Calculated properties

| crystal | symmetry | system | theory | remark | result |
|---|---|---|---|---|---|
| monoclinic ZrO2 | P21/c | C on O's site next to Si on Zr's site, charge -1, spin 1/2, on the O site with 4 Zr at a mean 2.21 Å, about C1 symmetry, nucleus: O with 3 Zr at 2.03 to 2.13 Å, 2.71 Å from the atom with the most spin | PBEsol on HSE06 geometries | this charge is never the stable one | isotropic hyperfine interaction with the oxygen-17 nucleus -6.80 MHz; ¹⁷O dipolar hyperfine coupling T (A∥ = a_iso + 2T) -2.64 MHz; ¹⁷O nuclear quadrupole coupling e²Qq/h -1.14 MHz; integrated spin magnetization in the atom's Voronoi volume 0.019 electrons |
| monoclinic HfO2 | P21/c | Pd on Hf's site, charge -3, spin 1/2, about C1 symmetry, nucleus: O with 2 Hf at 1.95 to 2.02 Å and 1 Pd at 2.15 Å, 2.15 Å from the atom with the most spin | r2SCAN on HSE06 geometries | in a test radical the isotropic part was over 25% off the all-electron value | isotropic hyperfine interaction with the oxygen-17 nucleus -58.8 MHz; ¹⁷O dipolar hyperfine coupling T (A∥ = a_iso + 2T) -8.84 MHz |
| θ-Al₂O₃ | - | Hᵢ–F_O center, charge -1, spin 1/2, on the O site with 3 Al at a mean 1.83 Å, about C1 symmetry, nucleus: O with 4 Al at 1.80 to 1.97 Å, 1.8 Å from the atom with the most spin | r2SCAN on HSE06 geometries | this charge is never the stable one; in a test radical the isotropic part was over 25% off the all-electron value | isotropic hyperfine interaction with the oxygen-17 nucleus -91.0 MHz; ¹⁷O dipolar hyperfine coupling T (A∥ = a_iso + 2T) -6.47 MHz |
| HfZrO4 | Pc | Y on Hf's site, polar orthorhombic phase, Hf and Zr in alternate (001) planes, charge +1, spin 1, about C1 symmetry, nucleus: O with 1 Hf at 2.01 Å, 1 Zr at 2.13 Å and 1 Y at 2.40 Å, 2.36 Å from the atom with the most spin | DD-PBE0 on HSE06 geometries | a lower, rearranged state exists; the defect's images may have set the spin's place | isotropic hyperfine interaction with the oxygen-17 nucleus -17.0 MHz; ¹⁷O dipolar hyperfine coupling T (A∥ = a_iso + 2T) -25.5 MHz; ¹⁷O nuclear quadrupole coupling e²Qq/h -5.11 MHz; integrated spin magnetization in the atom's Voronoi volume 0.318 electrons |